First-principles data

r²SCAN gives substitutional aluminum on the cadmium site (Al_Cd) in CdInSbSe in R3m, rhombohedral (1 in 7) a unit-cell parameter a of 4.499 angstrom, a c lattice constant of 21.95 angstrom, an avg. dopant–NN distance (4 neighbors) of 2.536 angstrom and a change in average atomic volume of -0.328 %.
r²SCAN predicts that ScZnIn₂ in Cmcm, orthorhombic has an E_form of -0.33 eV atom⁻¹.
LC-ωPBE predicts that Rb₃LuSc₂Po₆ in C2/m, monoclinic has a calculated E_gap of 5.61 eV.
r²SCAN gives FeCoPI in Pmm2, orthorhombic an electronic DOS in a window of about ±0.2 eV centered on the Fermi energy of 0.517 states/eV per atom and an average Fermi velocity of 3.186 10⁵ m/s.
r²SCAN predicts that the (10-10) surface of Pd2Bi in P-62m (6.7 Å film) (remark: doubtful: the k-mesh, or the interpolation on it, may be too coarse) has a workfunction of 4.36 eV.
HSEsol gives the (100) surface of MgTe in P42/mnm (15.5 Å film) (remark: doubtful: it includes the strain energy of another functional's geometry) a specific surface energy of 0.24 J m-2.
PET-OMat-S (machine-learned potential) predicts that the (100) Ca₃Ga₂Ge₂ surface in Immm, orthorhombic (10.1 Å film) has a specific surface energy of 0.86 J m-2.
r²SCAN gives the (100) MgZn₂Te₃ surface in I4̄m2, tetragonal (8.7 Å film) a calculated direct band gap of 2.452 eV.